r2SCAN-L run on RbI2 (space group I4/mmm, #139) finished: theoretical E_gap = 2.08 eV
HSE06 run on Cr2TiHf2N5 (space group R-3m, #166), neutral V_Ti defect, 40-atom supercell finished: highest spin magnetic moment among all atomic sites = 2.582 μ_B
r2SCAN run on Mg2ZnNiO4 (space group Cmmm) (remark: not the ground state; doubtful) finished: hole effective mass (harmonic mean over directions) = 0.853 m0
PBEsol run on Ta3W3C2N4 (space group P3m1) finished: density of states N(E) averaged over approximately E_F ± 0.4 eV = 0.183 states/eV per atom, Hill-averaged shear modulus G_H = 266.6 GPa, VRH Young's modulus = 649.1 GPa, second-order elastic constant C11 = 712.9 GPa, second-order elastic constant C12 = 210.5 GPa, second-order elastic constant C13 = 179.5 GPa
r2SCAN+rVV10 run on D03 Fe3Ga, Cr_Fe defect (next to 8 Fe), substituted fraction x = 1/24 finished: density of states N(E) averaged over approximately E_F ± 0.4 eV = 0.769 states/eV per atom, electron spin polarization in an energy window around E_F = -48.26 %, total magnetization of the cell = 57.97 μ_B, highest spin magnetic moment among all atomic sites = 2.751 μ_B
r2SCAN run on TaV3Co2 (space group Fmm2, #42) finished: average bond length from V to its 15 closest atoms = 2.823 Å
HSE06 run on Nb2Ru2Au (space group P4/mbm, #127), neutral V_Au defect, 30-atom supercell finished: density of states N(E) averaged over approximately E_F ± 0.4 eV = 0.472 states/eV per atom
HSE06 run on MoSi7C8 (space group I-4m2, #119), Bi_Si defect (site 2 of 2), substituted fraction x = 1/14 finished: density of states N(E) averaged over approximately E_F ± 0.4 eV = 0.123 states/eV per atom, electron spin polarization in an energy window around E_F = 18.70 %, total magnetization of the cell = 4.337 μ_B, highest spin magnetic moment among all atomic sites = 1.201 μ_B
r2SCAN run on PbPoMnO6 (space group P312, #149), neutral V_O defect, 27-atom supercell finished: theoretical largest E_g near the Fermi energy = 0.674 eV, theoretical energy gap between occupied and unoccupied states = 0.674 eV
r2SCAN run on MgVI4, two-dimensional crystal finished: highest spin magnetic moment among all atomic sites = 2.805 μ_B
HSE06 run on PdZn3 (space group I4/mmm, #139), (100) surface, 7.4 Å thick film finished: theoretical E_gap = 0.00 eV
rev-vdW-DF2 run on Zr3Rh2PdAl3 (space group P-62m, #189), (10-10) surface, 6.2 Å thick film finished: density of states N(E) averaged over approximately E_F ± 0.2 eV = 0.986 states/eV per atom
r2SCAN run on Hf6Ga2N (space group P-3m1, #164) finished: ΔE_f = -0.65 eV atom⁻¹
rev-vdW-DF2 run on CaLa2Zn (space group P4/mmm, #123), neutral N_i defect, 32-atom supercell finished: density of states N(E) averaged over approximately E_F ± 0.4 eV = 1.090 states/eV per atom
PBEsol run on Fe7Ga3 (space group C2/m) finished: theoretical E_gap = 0.00 eV
r2SCAN run on Ti8C5 (space group R-3m, #166), Zr_Ti defect (4-fold site), Zr doping level: 12.5% finished: density of states N(E) averaged over approximately E_F ± 0.4 eV = 0.480 states/eV per atom
SOGGA run on Al5N4As (space group Cm), Si substituting for Al (next to 4 N), 1 in 15 finished: substitution energy E_sub = 1.11 eV
PBEsol run on HfZr2TiN4 (space group P-6m2), (11-20) surface, 6.2 Å film finished: specific surface energy = 2.71 J/m²
PET-OMat-S (machine-learned potential) run on SrAu2Sn2 (space group P21/m, #11), (010) surface, 9.2 Å thick film (remark: doubtful: the cells may differ in a second way, such as a distortion that only some of them made, so their differences needn't come from the stated change) finished: specific surface energy = 0.54 J/m²
v2-sregTM run on Ti4C2AsP (space group P-6m2, #187), (11-20) surface, 4.7 Å thick film (remark: doubtful) finished: density of states N(E) averaged over approximately E_F ± 0.2 eV = 0.481 states/eV per atom
r2SCAN+rVV10 run on ZrCoGa2 (space group Cmcm, #63) finished: density of states N(E) averaged over approximately E_F ± 0.2 eV = 0.463 states/eV per atom
HSE06 run on Fe3Co2Pt3Ni4 (space group Pm, #6), neutral Fe_Co defect (next to 4 Fe, 5 Ni and 3 Pt), supercell size: 24 atoms, reference: pure elements (remark: doubtful: it includes the strain energy of another functional's geometry) finished: E_form = 0.24 eV
PBEsol run on corundum-type Ti2O3 (space group R-3c, #167) finished: density of states N(E) averaged over approximately E_F ± 0.2 eV = 0.555 states/eV per atom
r2SCAN run on MnCrAlO4 (space group Imma, #74), neutral Cr_Al defect, 28-atom supercell finished: average outward displacement of the defect's nearest neighbors = 0.064 Å, maximum host-atom displacement = 0.078 Å